Calculated properties

Calculations on the (110) surface of InN [F-43m] (7.1 Å film) with PBE+D3(BJ) (remark: doubtful: it includes the strain energy of another functional's geometry) yield a surface energy of 1.60 J/m2.
Calculations on Zn substituting for Sn in Ag<sub>6</sub>SnSb [Pmm2, no. 25] (1 out of 4) with PBE yield a lattice constant a of 4.853 Å, a lattice constant b of 6.079 Å, a lattice constant c of 5.254 Å, a mean distance from the doped site to its 12 nearest neighbours of 2.943 Å and a change in volume per atom of -1.494 %.
Calculations on the (0001) surface plane of hcp scandium (10.2 Å thick film) with PBEsol yield a mean distance to the nearest neighbour of 3.110 Å, a distance between the film's outermost nuclei of 7.504 Å and a shortest distance between two atoms of 3.110 Å.
With PBE, we obtain for a (100)-oriented film of titanium dioxide (≈14-Å-thick layer) an electron affinity of 5.34 eV.